1. VNbO4 (Pbcn, #60): HSE06 V/N 10.7 Å3/atom
2. Ni3Co (P63/mmc, #194), double counting: fixed, bands: r2scan, kelvin: 600: r2SCAN+DMFT at 600 K with a fixed double counting proportion of states on the magnetic ions at the poorer edge of the DMFT band gap, defined as 0 if the gap is absent or set by a broad band 0.00 %